First-principles data

wurtzite gallium mononitride, hydrogen in an interstitial position complexed with an aluminum substitutional on gallium, net spin 1 μB at charge 0 and 0 μB at charge -1 | r2SCAN (remark: one charge is never the lowest (negative U); the pair isn't bound at some charges; such values missed their lab check) | emission FWHM at 0 K for hole capture in charge state -1: 0.43 eV
monoclinic ZrO2 in P21/c, Mo on Zr's site, charge 0, spin 1, about C1 symmetry, nucleus: O with 1 Mo at 2.02 Å and 2 Zr at 2.07 to 2.17 Å, 2.02 Å from the atom with the most spin | DD-PBE0 on HSE06 geometries | ¹⁷O hyperfine coupling (Axx + Ayy + Azz)/3: -1.41 MHz | electron–nuclear dipolar coupling constant T for ¹⁷O (A∥ = A_iso + 2T): -2.47 MHz | nuclear quadrupole coupling constant of ¹⁷O: -2.25 MHz | Voronoi spin population of the atom: 0.050 electrons